Calculated properties

Hf2N2Se in Immm
functional: EV93
calculated largest energy gap near the Fermi level: 2.225 eV
calculated energy gap between occupied and unoccupied states: 2.225 eV

HfTiGe2O8 in Pmmm, S substituting for O (next to 1 Ge and 2 Ti), 3.12% S
functional: BLYP
calculated largest energy gap near the Fermi level: 0.718 eV
calculated energy gap between occupied and unoccupied states: 0.718 eV

ilmenite NiTiO₃, substitutional Cu impurity at the Ni site (Cu_Ni), 12.5% Cu substitution
functional: TM
remark: not the ground state; doubtful: the moment doesn't fit the electron count, so bands are partly filled on this k-mesh
calculated largest energy gap near the Fermi level: 1.324 eV
calculated energy gap between occupied and unoccupied states: 0.000 eV

orthorhombic SnSiO₄ in Cmmm
functional: DFT-HSE06
calculated largest energy gap near the Fermi level: 4.254 eV
calculated energy gap between occupied and unoccupied states: 4.254 eV

cubic Hg₃S₂F₂ in I2₁3
functional: WC
calculated largest energy gap near the Fermi level: 1.895 eV
calculated energy gap between occupied and unoccupied states: 1.895 eV

orthorhombic As₂Se₅ in Fdd2, substitutional Bi impurity at the Se site (Bi_Se) (next to 2 As), 1 in every 20 substituted
functional: DFT-PBEsol
calculated largest energy gap near the Fermi level: 0.217 eV
calculated energy gap between occupied and unoccupied states: 0.000 eV

Na3CoO2 in P42/mnm, Mg substituting for Na (11-fold site), 1 in 24
functional: GW (G0W0 from r2SCAN)
remark: doubtful
calculated largest energy gap near the Fermi level: 1.013 eV
calculated energy gap between occupied and unoccupied states: 1.013 eV

cubic CsVCl₆ in F4̄3m, substitutional Sn impurity at the vanadium site (Sn_V), 1 in every 4 substituted
functional: PBEsol+U
calculated largest energy gap near the Fermi level: 1.130 eV
calculated energy gap between occupied and unoccupied states: 0.000 eV

orthorhombic YAlGeO₅ in Pbam, substitutional Pb impurity at the Al site (Pb_Al), 1 in every 4 substituted
functional: r2SCAN+rVV10
calculated largest energy gap near the Fermi level: 2.552 eV
calculated energy gap between occupied and unoccupied states: 0.000 eV

orthorhombic InGa₃Al₃Sb₇ in Imm2
functional: DFT-HSE06
calculated largest energy gap near the Fermi level: 1.089 eV
calculated energy gap between occupied and unoccupied states: 1.089 eV

alpha-K₂ZnBr₄
functional: DFT (LDA)
calculated largest energy gap near the Fermi level: 3.439 eV
calculated energy gap between occupied and unoccupied states: 3.439 eV

triclinic In₄Ga₄Se₇Te in P1, substitutional Cd impurity at the In site (Cd_In) (site 1 of 4), 1 in every 8 substituted
functional: HSE06+D3(BJ)
calculated largest energy gap near the Fermi level: 0.584 eV
calculated energy gap between occupied and unoccupied states: 0.000 eV